Task: estimate the DFT-PBEsol result for a (010)-oriented beta-AuSe surface (C2/m, #12) (3.7 Å thick layer).
Answer: surface energy 0.6 J/m²

Task: estimate the DFT-PBEsol result for a (11-20)-oriented GeSiCSn surface (R3m, #160) (7.5 Å thick layer) (remark: doubtful: it includes the strain energy of another functional's geometry).
Answer: surface energy 1.2 J/m²

Task: estimate the DFT-PBEsol result for a (001)-oriented WMo2Si6 surface (Immm, #71) (19.2 Å thick layer).
Answer: surface energy 2.9 J/m²

Task: estimate the DFT-PBEsol result for a (010)-oriented InSc2N3 surface (Immm, #71) (9.1 Å thick layer).
Answer: surface energy 1.1 J/m²

Q: What does DFT-PBE give for a (010)-oriented Ge2ScSbTe5 surface (Cm, #8) (5.9 Å thick layer) (remark: doubtful: it includes the strain energy of another functional's geometry)?
A: The surface energy is 0.1 J/m².

Q: What does DFT-PBE give for the (100) surface of WTiO4 (I-4m2) (7.9 Å film)?
A: The surface energy is 0.8 J/m².

Task: estimate the PET-OMAD-S (machine-learned potential) result for the (11-20) surface of MgSnN2 (P3m1) (6.8 Å film).
Answer: surface energy 1.4 J/m²

Q: What does DFT (LDA) give for a (110)-oriented zinc-blende AlN surface (4.6 Å thick layer)?
A: The surface energy is 2.7 J/m².

Task: estimate the PET-MAD-S 1.6 (machine-learned potential) result for the (100) surface of Na2Au3 (Immm) (4.8 Å film).
Answer: surface energy 0.7 J/m²

Q: What does MACE-MPA-0 (machine-learned potential) give for a (10-10)-oriented Cs2ClI surface (R-3m, #166) (10.1 Å thick layer)?
A: The surface energy is 0.3 J/m².

Task: estimate the r²SCAN+rVV10 result for a (010)-oriented AlNbO4 surface (Pbcn, #60) (11.3 Å thick layer).
Answer: surface energy 1.4 J/m²

Q: What does PET-OMat-S (machine-learned potential) give for a (100)-oriented Pt2Mo-type VNi2 surface (Immm, #71) (6.2 Å thick layer)?
A: The surface energy is 2.7 J/m².

Q: What does TPSS give for a (110)-oriented cubic InN surface (8.9 Å thick layer) (remark: doubtful: it includes the strain energy of another functional's geometry)?
A: The surface energy is 1.4 J/m².

Task: estimate the SevenNet-0 (machine-learned potential) result for the (111) surface of PdSe2 (Pa-3) (7.3 Å film).
Answer: surface energy 0.2 J/m²

Task: estimate the PBE+D3(BJ) result for a (10-10)-oriented wurtzite AlP surface (16.6 Å thick layer) (remark: doubtful: it includes the strain energy of another functional's geometry).
Answer: surface energy 1.1 J/m²

Q: What does DFT-PBEsol give for a (11-20)-oriented CdHgS2 surface (R3m, #160) (6.3 Å thick layer) (remark: doubtful: it includes the strain energy of another functional's geometry)?
A: The surface energy is 0.4 J/m².

Task: estimate the DFT-PBE result for the (100) surface of Mg3Zn2O5 (C2/m) (13.1 Å film).
Answer: surface energy 2.3 J/m²

Task: estimate the PET-MAD-S 1.6 (machine-learned potential) result for a (010)-oriented TiNbSi4 surface (Amm2, #38) (3.6 Å thick layer).
Answer: surface energy 2.1 J/m²

Task: estimate the DFT-PBE result for a (001)-oriented C49 TiSi2 surface (Cmcm, #63) (3.6 Å thick layer) (remark: doubtful: it includes the strain energy of another functional's geometry).
Answer: surface energy 1.7 J/m²

Task: estimate the DFT-PBE result for the (001) surface of monoclinic HfO2 (P21/c) (5.2 Å film).
Answer: surface energy 1.2 J/m²

Task: estimate the r²SCAN+rVV10 result for a (100)-oriented RuCuAl4 surface (I422, #97) (11.9 Å thick layer) (remark: doubtful: it includes the strain energy of another functional's geometry).
Answer: surface energy 1.9 J/m²

Task: estimate the DFT-PBE result for a (11-20)-oriented hexagonal La2O3 surface (P-3m1, #164) (9.8 Å thick layer) (remark: doubtful: it includes the strain energy of another functional's geometry).
Answer: surface energy 1.0 J/m²

Task: estimate the PBEsol+D3 result for a (10-11)-oriented T2-MgAl2C2 surface (P-3m1, #164) (7.9 Å thick layer) (remark: doubtful: it includes the strain energy of another functional's geometry).
Answer: surface energy 1.9 J/m²

Task: estimate the DFT (LDA) result for the (010) surface of Ge2Sb2Te5 (Cm) (12.2 Å film) (remark: doubtful: it includes the strain energy of another functional's geometry).
Answer: surface energy 0.3 J/m²

Q: What does DFT (LDA) give for a (11-20)-oriented B2NP surface (R3m, #160) (4.3 Å thick layer)?
A: The surface energy is 1.3 J/m².

Task: estimate the PET-OMat-S (machine-learned potential) result for a (101)-oriented ThCr2Si2-type LaCo2P2 surface (3.5 Å thick layer).
Answer: surface energy 1.3 J/m²

Task: estimate the MEAM (force field) result for the (001) surface of rock-salt TiN (Fm-3m) (8.5 Å film).
Answer: surface energy 1.3 J/m²

Q: What does MACE-MPA-0 (machine-learned potential) give for a (0001)-oriented hcp Ru surface (P6_3/mmc, #194) (4.3 Å thick layer)?
A: The surface energy is 2.5 J/m².

Task: estimate the DFT-PBE result for a (001)-oriented CrB-type NbB surface (7.9 Å thick layer).
Answer: surface energy 3.2 J/m²

Task: estimate the PBE+D3 result for a (10-10)-oriented beta-Sn3N4 surface (7.6 Å thick layer).
Answer: surface energy 1.3 J/m²

Task: estimate the PET-MAD-S 1.6 (machine-learned potential) result for a (001)-oriented Mg6SiSn2 surface (Immm, #71) (21.0 Å thick layer).
Answer: surface energy 0.8 J/m²

Task: estimate the revTPSS result for the (10-10) surface of w-BN (P63mc) (6.6 Å film) (remark: doubtful: it includes the strain energy of another functional's geometry).
Answer: surface energy -0.1 J/m²